Crystal	Method	Remark	Result
isolated Mn atom adsorbed on the basal plane of single-layer 1T-HfS2	transition-state theory on rev-vdW-DF2 with r2SCAN+rVV10's prefactor	the same calculation in r2SCAN+rVV10 missed its lab check on barriers	hopping rate per path in the easiest direction at 25 °C 8.7 s⁻¹; hopping rate per path in the easiest direction at 100 °C 1900 s⁻¹; hopping rate per path in the easiest direction at 250 °C 920000 s⁻¹; hopping rate per path in the easiest direction at 400 °C 2.8e+07 s⁻¹
single adsorbed Ru atom on Ru(0001) surface-alloyed with Ag to 25% of the top layer	transition-state theory on PBEsol	not checked against measurements; the added element's arrangement is assumed	hopping rate per path in the easiest direction at 25 °C 1.7e-21 s⁻¹; hopping rate per path in the easiest direction at 100 °C 9.2e-15 s⁻¹; hopping rate per path in the easiest direction at 250 °C 4.3e-07 s⁻¹; hopping rate per path in the easiest direction at 400 °C 0.0077 s⁻¹
individual Ru adatom on Co(0001) at +3% (tensile) in-plane biaxial strain	transition-state theory on RPBE	not checked against measurements; only a scale, as the barrier is under 3 kT	hopping rate per path in the easiest direction at 250 °C 1.5e+11 s⁻¹; hopping rate per path in the easiest direction at 400 °C 2.6e+11 s⁻¹
a single Ni adatom on W(110)	transition-state theory on RPBE with r2SCAN+rVV10's prefactor	the same calculation in r2SCAN+rVV10 missed its lab check on barriers	hopping rate per path in the easiest direction at 25 °C 34000 s⁻¹; hopping rate per path in the easiest direction at 100 °C 1.1e+06 s⁻¹; hopping rate per path in the easiest direction at 250 °C 5.4e+07 s⁻¹; hopping rate per path in the easiest direction at 400 °C 4.7e+08 s⁻¹
a single Mo adatom on two layers of pseudomorphic Co on Cu(111)	transition-state theory on r2SCAN+rVV10 with PBEsol's prefactor	not checked against measurements; the added element's arrangement is assumed	hopping rate per path in the easiest direction at 25 °C 1.6e+08 s⁻¹; hopping rate per path in the easiest direction at 100 °C 1.2e+09 s⁻¹; hopping rate per path in the easiest direction at 250 °C 1.2e+10 s⁻¹; hopping rate per path in the easiest direction at 400 °C 4.2e+10 s⁻¹
lone Mo adatom on two epitaxial Ru monolayers strained to the in-plane lattice of the underlying Rh(111)	transition-state theory on r2SCAN+rVV10 with PBEsol's prefactor	not checked against measurements; the slab's magnetism may be an artefact; the added element's arrangement is assumed	hopping rate per path in the easiest direction at 25 °C 65 s⁻¹; hopping rate per path in the easiest direction at 100 °C 9100 s⁻¹; hopping rate per path in the easiest direction at 250 °C 2.5e+06 s⁻¹; hopping rate per path in the easiest direction at 400 °C 5.7e+07 s⁻¹
single Cu adatom on Ni(111) with both in-plane lattice constants reduced by 1.5%	transition-state theory on r2SCAN+rVV10 with RPBE's prefactor	not checked against measurements; only a scale, as the barrier is under 3 kT	hopping rate per path in the easiest direction at 25 °C 9.2e+10 s⁻¹; hopping rate per path in the easiest direction at 100 °C 1.7e+11 s⁻¹; hopping rate per path in the easiest direction at 250 °C 3.2e+11 s⁻¹; hopping rate per path in the easiest direction at 400 °C 4.7e+11 s⁻¹
lone Ru adatom on two epitaxial W monolayers strained to the in-plane lattice of the underlying Mo(110)	transition-state theory on r2SCAN+rVV10	not checked against measurements; the added element's arrangement is assumed	hopping rate per path in the easiest direction at 25 °C 0.0036 s⁻¹; hopping rate per path in the easiest direction at 100 °C 3.2 s⁻¹; hopping rate per path in the easiest direction at 250 °C 7500 s⁻¹; hopping rate per path in the easiest direction at 400 °C 550000 s⁻¹
single Mo adatom on a pseudomorphic Mo monolayer on Ta(110)	transition-state theory on r2SCAN+rVV10	not checked against measurements; the added element's arrangement is assumed	hopping rate per path in the easiest direction at 25 °C 6.5 s⁻¹; hopping rate per path in the easiest direction at 100 °C 1200 s⁻¹; hopping rate per path in the easiest direction at 250 °C 490000 s⁻¹; hopping rate per path in the easiest direction at 400 °C 1.4e+07 s⁻¹
single Cu adatom on bare wurtzite ZnO(10-10)	transition-state theory on PBEsol with r2SCAN+rVV10's prefactor	the same calculation in r2SCAN+rVV10 missed its lab check on barriers	hopping rate per path in the easiest direction at 25 °C 7.1e+07 s⁻¹; hopping rate per path in the easiest direction at 100 °C 6.2e+08 s⁻¹; hopping rate per path in the easiest direction at 250 °C 7.4e+09 s⁻¹; hopping rate per path in the easiest direction at 400 °C 2.9e+10 s⁻¹
a single Ni adatom on bare NiAl(110)	transition-state theory on r2SCAN+rVV10	this method missed its lab check on barriers	hopping rate per path in the easiest direction at 25 °C 280000 s⁻¹; hopping rate per path in the easiest direction at 100 °C 7.6e+06 s⁻¹; hopping rate per path in the easiest direction at 250 °C 3.3e+08 s⁻¹; hopping rate per path in the easiest direction at 400 °C 2.6e+09 s⁻¹
Ru_1 on Ir(100)	transition-state theory on PBEsol with r2SCAN+rVV10's prefactor	the same calculation in r2SCAN+rVV10 missed its lab check on barriers	hopping rate per path in the easiest direction at 25 °C 6.2e-08 s⁻¹; hopping rate per path in the easiest direction at 100 °C 0.00056 s⁻¹; hopping rate per path in the easiest direction at 250 °C 18 s⁻¹; hopping rate per path in the easiest direction at 400 °C 5700 s⁻¹
a single Cu adatom on bare NiSi(010), in the setting Pnma, whose b is the shortest axis	transition-state theory on r2SCAN+rVV10	this method missed its lab check on barriers; the adatom is metastable, as it's lower once it enters or rearranges the surface; the thin slab distorts; the surface is metastable, as it has a lower form	hopping rate per path in the easiest direction at 25 °C 550 s⁻¹; hopping rate per path in the easiest direction at 100 °C 52000 s⁻¹; hopping rate per path in the easiest direction at 250 °C 9.5e+06 s⁻¹; hopping rate per path in the easiest direction at 400 °C 1.7e+08 s⁻¹
In_1 on monolayer MoS2	transition-state theory on rev-vdW-DF2 with r2SCAN+rVV10's prefactor	the same calculation in r2SCAN+rVV10 missed its lab check on barriers; the program warned about an electronic state; only a scale, as the barrier is under 3 kT	hopping rate per path in the easiest direction at 25 °C 1.4e+11 s⁻¹; hopping rate per path in the easiest direction at 100 °C 2.4e+11 s⁻¹; hopping rate per path in the easiest direction at 250 °C 4.4e+11 s⁻¹; hopping rate per path in the easiest direction at 400 °C 6.1e+11 s⁻¹
one Au adatom on a bare (001)-oriented surface of the tetragonal W2N polymorph with the β-Mo2N crystal structure	transition-state theory on rev-vdW-DF2	the same calculation in r2SCAN+rVV10 missed its lab check on barriers; the surface is metastable, as it has a lower form	hopping rate per path in the easiest direction at 25 °C 0.021 s⁻¹; hopping rate per path in the easiest direction at 100 °C 14 s⁻¹; hopping rate per path in the easiest direction at 250 °C 24000 s⁻¹; hopping rate per path in the easiest direction at 400 °C 1.5e+06 s⁻¹
Au/TiN(111) (Ti-terminated, clean), single adatom	transition-state theory on RPBE with rev-vdW-DF2's prefactor	the same calculation in r2SCAN+rVV10 missed its lab check on barriers; the program warned about an electronic state; the slab's magnetism may be an artefact; only a scale, as the barrier is under 3 kT	hopping rate per path in the easiest direction at 250 °C 9e+10 s⁻¹; hopping rate per path in the easiest direction at 400 °C 1.6e+11 s⁻¹